Simulation summary

1. amorphous phase of In-Ga-Zn-O with 2:1:1 cation stoichiometry, In atom (bonded to 6 O; 3.12 Å from the defect) at interstitial H (charge +1; as a hydroxyl; nearest metals Ga at 2.3 Å, Zn at 2.5 Å, In at 2.7 Å, Ga at 2.7 Å and Zn at 2.8 Å): LAK on r2SCAN geometries (remark: such values missed their lab check, which had only other elements; a learned potential made the glass) ¹¹⁵In quadrupole coupling C_Q (eQV_zz/h) -176 MHz
2. low-density a-InGaZnO₄ (ρ = 4.75 g/cm³), In atom (neighbours O at 2.05, 2.10, 2.26 and 2.40 Å; H at 1.76 Å; nearest metal Zn at 3.13 Å; 1.76 Å from the defect) at interstitial H (charge -1; as H on metal; nearest metals In at 1.8 Å, Ga at 2.7 Å, Zn at 2.8 Å, Ga at 3.1 Å and In at 3.3 Å): r2SCAN (remark: not checked against measurements; a learned potential made the glass; usually not the lowest form at this charge; without the cell's charged background, about 0.2 eV higher per unit of positive charge; with the core hole its sign may differ) initial-state In 1s core-level binding energy shift relative to the In average in the defect-free film 0.32 eV, ΔE_B(In 1s, initial state) with respect to the same site in the defect-free cell -0.39 eV
3. neutral Ge atom interacting with a neutral Cd atom in vacuum, ΔE = E_pair − ΣE_atom, lowest electronic state identified: scalar-relativistic LDA (remark: not checked against measurements; the basis may hold a barely bound electron too tightly) interaction energy at a separation of 0.35 Å 6310.1 eV
4. gas-phase dissociation ZnMe(NEt2) → ZnMe + NEt2: ωB97M-V//ωB97X-D3(BJ) (remark: not checked against measurements) dissociation energy at 0 K 3.06 eV
5. dissociative electron ionisation of isolated FeH₂(CO) (products: FeH₂, CO⁺, 2 e⁻): CCSD(T)//ωB97X-D3(BJ) (remark: not checked against measurements; a ground state's spin is unsure) E_th (thermochemical, 0 K) 14.40 eV
6. amorphous In-Ga-Zn oxide (In:Ga:Zn = 4:1:1), O atom (neighbours Zn at 1.94 Å (which has 5 O), In at 2.04 Å (6 O), In at 2.05 Å (5 O); 3.16 Å from the defect) at an O vacancy (charge 0; the missing O was bonded to 3 In and 1 Zn; nearest metals In at 1.9 Å, In at 2.0 Å, In at 2.4 Å, Zn at 2.7 Å and Ga at 3.6 Å): r2SCAN (remark: not checked against measurements; a learned potential made the glass; it may ionize in a larger cell; with the core hole its sign may differ) initial-state O 1s core-level binding energy shift relative to the O average in the defect-free film -0.65 eV, ΔE_B(O 1s, initial state) with respect to the same site in the defect-free cell -0.32 eV
7. monoclinic gallium oxide, substitutional tellurium on the oxygen site, O sublattice position coordinated by 3 Ga atoms, mean separation 1.91 Å, total spin magnetization 1 μB (charge state +3), 0 μB (charge state +2): HISS (remark: one charge is never the lowest (negative U); the host also self-traps holes; such values missed their lab check) emission linewidth at 0 K for hole capture by the +2 charge state 0.47 eV
8. gaseous MoCpH(CO)2⁺, doublet, cation of: dicarbonyl(cyclopentadienyl)hydridomolybdenum: ωB97X-D3(BJ) θ(Cp-Mo-H) 97 deg
9. (101) surface of α-cristobalite SiO₂ with a single-silanol density of 4.9 nm⁻², O atom (in C6H21HfN3O4Ta; bonded to H and Ta; donating an H bond to O; one of 3 alike) of the adsorbed product of the step Ta-O-H* + Hf(NMe2)4 → Ta-O-Hf(NMe2)3* + HNMe2 (earlier: TaCl5 binds at O-H and loses Cl as HCl, then H2O replaces the grafted group's Cl with OH, releasing HCl (four times)), coverage = 0.61/nm2: r2SCAN on r2SCAN+rVV10 geometries (remark: the product may have lower forms) net Bader charge of the oxygen atom in the ground state -1.22 e, atoms-in-molecules (AIM) charge on O with the core vacancy present and its charge counted -0.83 e, Bader electrons gained by the adsorbate upon core-hole creation (overestimates the charge transfer) 0.16, range (max − min) of O 1s shifts over like atoms in the initial-state approximation 0.09 eV
10. process e⁻ + SiCl₃(NH₂) → SiCl₃⁻ + NH₂ (DEA, gas phase): PBE0-D3(BJ)//ωB97X-D3(BJ) (remark: not checked against measurements) E_th (thermochemical, 0 K) 1.69 eV
11. CCHCHCHCC* + O* → CCHCCHCC* + OH* step on the (101̄5) surface of Ru: rev-vdW-DF2 (remark: not checked against measurements) reaction energy relative to isolated adsorbed species, without coadsorbate interactions 0.92 eV
12. gaseous ZrCl3(NMe2), name: trichloro(dimethylamido)zirconium: ωB97M-V//ωB97X-D3(BJ) (remark: not checked against measurements; a structure keeps a stray imaginary mode) IP_ad 8.55 eV
13. vacuum-separated HfO₂ (111) slab containing 5 cation planes and constructed from the non-centrosymmetric orthorhombic structure (space group Pca2_1), polar axis ∥ c, double-sided H₂O adsorption at 1 per 45 Å² per face: r2SCAN+rVV10 (remark: not checked against measurements; includes the effect of the field from its faces' net charge) excess normal force per unit width per face along the 7.11 Å cell edge (positive in tension) 1.17 N/m, excess stress per surface transverse to the 7.11 Å cell edge (positive values tensile) 1.42 N/m, magnitude of the excess shear stress per face along the 7.11 Å cell edge 0.23 N/m
14. lone Bi adatom on a suspended 1H-MoS₂ sheet, one layer thick, with a 21.8° tilt boundary of pentagons and heptagons with S-S bonds: HSE06+rVV10 on r2SCAN+rVV10 geometries (remark: not checked against measurements; assumes that the spin changes freely) E_b for penetration through the sheet, from the landing site 2.06 eV
15. gallium nitride (GaN), interstitial titanium atom, spin magnetic moments of 1 and 2 μB in charge states +3 and +2, respectively: HISS (remark: one vibration describes it poorly; from an extrapolated curve; such barriers missed their lab check, and real ones can be far lower) classical hole-capture energy barrier from the crossing of the configuration-coordinate curves, initial charge +2 1.93 eV
16. GaAs (F-43m), intrinsic stacking fault on (111), under 2% compressive biaxial strain in the plane: LDA on r2SCAN geometries (remark: not checked against measurements) fault energy per unit area 36.7 mJ/m²
17. INT2 for Ga–P bond cleavage in Ga(OH)₂(H₂O)-PH₂ (GaP cluster model) by aqueous HF₂⁻, 3 further explicit waters, etchant at 1 mol/L, a path on which the metal first binds the new group; at this point: with the bond whole and a new group other than water on the metal: B3LYP-D4/C-PCM internuclear distance of the scissile Ga–P bond to the leaving group 2.707 Å, new-bond length d(Ga–F) 1.844 Å, angle θ between the newly formed bond and the bond to the leaving group (LG) 84 deg
18. the gas-phase dissociation Ir(EtCp)(CO)2 → Ir(CO)2 + EtCp: r2SCAN-D4//ωB97X-D3(BJ) (remark: not checked against measurements) dissociation energy at 0 K 4.08 eV
19. bare tetragonal W2N(001), of the β-Mo2N type, reaction H2 → H* + H* (on the surface's metal atoms), 1.46 nm² cell: optB88-vdW//r2SCAN+rVV10 (remark: r2SCAN+rVV10 missed its lab check on barriers; its electronic state is in doubt; the slab has a lower form) transition-state level, with the zero of energy at the separated reactants -0.55 eV
20. gas-phase reaction FeCpI(CO)2 → FeCpI(CO) + CO: a collision-limit estimate on CCSD(T)//PBE0-D3(BJ) (remark: not checked against measurements; a ground state's spin is unsure; a large T1 diagnostic) upper limit of log10 k∞ (k∞ in s⁻¹) at 200 °C 2.4, upper limit of log10 k∞ (k∞ in s⁻¹) at 300 °C 5.3, upper limit of log10 k∞ (k∞ in s⁻¹) at 400 °C 7.3
21. Sc- and F-doped o-ZrO₂ (Pca2₁), Sc on 6.25% of cation sites and F on 3.12% of anion sites, at zero stress, one Zr₃₀Sc₂O₆₂F₂ SQS realization, spatially uniform switching, roles of polar and spacer layers exchanged: PBEsol (remark: not checked against measurements) energy difference between the reversed and initial states at fixed dopant positions 34.3 meV per formula unit, ferroelectric polarization P_s along c, half of the total reversal 2P_s 52.1 μC/cm²
22. gaseous Co(SiH3)(CO)2, name: dicarbonyl(silyl)cobalt: ωB97X-D3(BJ) (remark: a ground state's spin is unsure) cobalt–silicon distance 2.386 Å, Co–C distance (center to ligand) 1.896 Å, C-Co-C bond angle 104 deg, min ∠C-Co-Si 101 deg, largest ∠C–Co–Si 154 deg
23. CH₃CH₂CH₃* → CH₃CH₂CH₂* + H* on Cu(111): RPBE//rev-vdW-DF2 (remark: the reactant is unbound in this method, so this means little) forward barrier E_a,fwd, referenced to the adsorbed reactant 1.80 eV
24. one Al adatom at the triangular-microfaceted B step of the Co(0001) surface: transition-state theory on r2SCAN+rVV10 with RPBE's prefactor (remark: this method missed its lab check on barriers) step-edge diffusion hop rate per path along the lower side of the step at 25 °C 2.6e+09 s⁻¹, step-edge diffusion hop rate per path along the lower side of the step at 100 °C 1.1e+10 s⁻¹, step-edge diffusion hop rate per path along the lower side of the step at 250 °C 5.7e+10 s⁻¹, step-edge diffusion hop rate per path along the lower side of the step at 400 °C 1.4e+11 s⁻¹